| Crystal | Symmetry | Case | Theory | Remark | Maximum zone-center phonon frequency (no LO-TO splitting) [cm^-1] |
|---|---|---|---|---|---|
| cadmium diarsenide (CdAs$_{2}$) | I4$_{1}$22 | -0.8% uniaxial strain parallel to [110] | GGA-PBEsol | without LO-TO splitting | 254 |
| CaCuGaLa | F-43m | - | HSE | without LO-TO splitting | 177 |
| FGaS | R3m | at 8 gigapascals | HSE06+D3 | without LO-TO splitting | 651 |
| HgSTe$_{3}$Zn$_{3}$ | R3m | - | GGA-PBEsol | without LO-TO splitting | 302 |